optB88-vdW predicts that Al₃CN₂Zr₆ (#12) has a DOS near E_F (about ±0.4 eV) of 0.377 states/eV per atom. WC gives ordered Ba₂.₅Ca₁.₅Cd (#1) a DOS near E_F (about ±0.4 eV) of 1.269 states/eV per atom. MS2 gives Ge5C (P21) (+3% uniaxial strain along [010]) a DOS near E_F (about ±0.4 eV) of 0.217 states/eV per atom. DFT-LDA predicts that Hf₈In (#139) has a DOS near E_F (about ±0.4 eV) of 1.078 states/eV per atom. r2SCAN meta-GGA gives Au₅Sn (#2) a DOS near E_F (about ±0.4 eV) of 0.307 states/eV per atom and a highest Γ-point phonon frequency of the simulation cell of 123.9 cm⁻¹. HSE06 hybrid DFT predicts that ScPdCu3Ni (R3m) has a DOS near E_F (about ±0.4 eV) of 0.348 states/eV per atom, a highest Γ-point phonon frequency of the simulation cell of 338.9 cm⁻¹ and an excess enthalpy over a mechanical mixture of F-43m ScPdNi₄ and F-43m ScPdCu₄ of -23.14 meV/atom. r²SCAN+SOC predicts that Ag₆BaMg₄Sr (#191) has a DOS near E_F (about ±0.4 eV) of 0.445 states/eV per atom and an excess enthalpy over a mechanical mixture of P6/mmm SrMg₂Ag₃ and P6/mmm BaMg₂Ag₃ of -0.961 meV/atom. HSE06 hybrid DFT predicts that Ag₆AlGa₃La₂ (#187) has a DOS near E_F (about ±0.4 eV) of 0.464 states/eV per atom. DFT (PBEsol) gives CuGaNi₃Zr (#160) a DOS near E_F (about ±0.4 eV) of 0.715 states/eV per atom, a Hill shear modulus of 59.93 GPa, an aggregate Young's modulus Y (VRH) of 161.8 GPa, a highest Γ-point phonon frequency of the simulation cell of 383.4 cm⁻¹, a Poisson's ratio (Hill) of 0.350 and a longitudinal wave velocity of the polycrystalline aggregate of 5.474 km s⁻¹. HSE06 hybrid DFT gives Ni2PtAg3Bi6 (R-3) (-1% biaxial strain in the (0001) plane) a DOS near E_F (about ±0.4 eV) of 0.298 states/eV per atom, an energy relative to the unstrained structure of 1.562 meV/atom and a mean biaxial stress (tension positive) of -1.170 GPa. HSE06 hybrid DFT predicts that In₃N₂PSc₆ (#12) has a DOS near E_F (about ±0.4 eV) of 0.324 states/eV per atom, a Hill shear modulus of 60.28 GPa, an aggregate Young's modulus Y (VRH) of 149.1 GPa, a highest Γ-point phonon frequency of the simulation cell of 451.5 cm⁻¹, an excess enthalpy over a mechanical mixture of R-3m Sc₂InN and R-3m Sc₂InP of 31.27 meV/atom and a Poisson's ratio (Hill) of 0.237. DFT (PBEsol) gives hexagonal GePd₂ a DOS near E_F (about ±0.4 eV) of 0.238 states/eV per atom and a highest Γ-point phonon frequency of the simulation cell of 239.6 cm⁻¹. DFT (PBEsol) gives Hf₂ScZr₂ (#12) a DOS near E_F (about ±0.4 eV) of 1.387 states/eV per atom, a Hill shear modulus of 38.68 GPa, an aggregate Young's modulus Y (VRH) of 101.7 GPa, a highest Γ-point phonon frequency of the simulation cell of 200.7 cm⁻¹, an excess enthalpy over a mechanical mixture of I4/m ScZr₄ and I4/m ScHf₄ of -0.625 meV/atom and a Poisson's ratio (Hill) of 0.314. DFT (PBEsol) gives Co₃Cu₂In₂Ni (#69) a DOS near E_F (about ±0.4 eV) of 1.101 states/eV per atom, a spin polarization around the Fermi energy of -63.36 %, a Hill shear modulus of 61.78 GPa, an aggregate Young's modulus Y (VRH) of 164.5 GPa, a highest Γ-point phonon frequency of the simulation cell of 271.1 cm⁻¹ and a largest on-site spin moment of 1.257 μ_B. MS-PBEl gives L10 PtZn (keeping the MnPt lattice) a DOS near E_F (about ±0.4 eV) of 0.254 states/eV per atom. HSE06 hybrid DFT gives CoIr₃Sc₆Sn₂ (#107) a DOS near E_F (about ±0.4 eV) of 0.310 states/eV per atom, a spin polarization around the Fermi energy of 2.21 % and a largest on-site spin moment of 1.762 μ_B.